[DFT (LDA)] ZrTi2Te6 [P-31m] (remark: without LO-TO splitting): highest Γ-point phonon frequency = 261 cm-1
[PET-OMAD-S (machine-learned potential)] cubic RhAsSe [No. 198] (remark: without LO-TO splitting): highest Γ-point phonon frequency = 264 cm-1